{"formula": "Al4HfZrC5", "sg": "Cm", "case": "N substituting for C (site 5 of 5), 1 in 15", "xc": "rev-vdW-DF2", "remark": "doubtful: it includes the strain energy of another functional's geometry", "energy of substitution [eV]": -2.25}
{"formula": "Al₂CTe", "sg": "No. 160", "case": "Si(Al) (4-fold site), 1 in 32", "xc": "DFT-LDA", "remark": "doubtful: it includes the strain energy of another functional's geometry", "energy of substitution [eV]": 0.92}
{"formula": "CdMnSe₂", "sg": "No. 8", "case": "S(Se) (next to 3 Cd and 1 Mn), 1 in 16", "xc": "DFT (PBEsol)", "energy of substitution [eV]": -0.26}
{"formula": "ordered BiSbSe₁.₅Te₁.₅", "sg": "No. 8", "case": "Sn(Bi) (next to 6 Se), 1 in 6", "xc": "PBE+D3(BJ)", "energy of substitution [eV]": 0.11}
{"formula": "NiTiTa₂O₈", "sg": "No. 44", "case": "Mo(Ta) (site 2 of 2), 1 in 6", "xc": "DFT (PBE)", "energy of substitution [eV]": 3.27}
{"formula": "CrF₃ (chromic fluoride)", "sg": "No. 167", "case": "Ti(Cr), 1 in 8", "xc": "DFT (r2SCAN)", "remark": "doubtful", "energy of substitution [eV]": -2.37}
{"formula": "GaN (gallium mononitride)", "case": "C(N), under -0.75% of biaxial strain in the (0001) plane, 1 in 18", "xc": "DFT (PBEsol)", "energy of substitution [eV]": 3.74}
{"formula": "ordered Mg₀.₅Zn₀.₅O", "sg": "No. 8", "case": "Mn(Zn) (site 2 of 3), 1 in 6", "xc": "DFT (r2SCAN)", "remark": "doubtful: it includes the strain energy of another functional's geometry", "energy of substitution [eV]": -0.43}
{"formula": "ordered AlAs₀.₅Sb₀.₅", "sg": "No. 115", "case": "P(Sb), 1 in 8", "xc": "DFT (PBEsol)", "energy of substitution [eV]": -0.92}
{"formula": "1T-stannic selenide", "case": "In(Sn), 1 in 9", "xc": "PBE+D3(BJ)", "energy of substitution [eV]": 0.40}
{"formula": "Nb₈N₅", "sg": "No. 65", "case": "Sb(Nb) (4-fold site), 1 in 16", "xc": "DFT (PBE)", "energy of substitution [eV]": 4.43}
{"formula": "cubic pyrochlore lead pyrotantalate", "case": "F(O) (4-fold site), 1 in 28", "xc": "DFT (PBEsol)", "remark": "doubtful: it includes the strain energy of another functional's geometry", "energy of substitution [eV]": -0.71}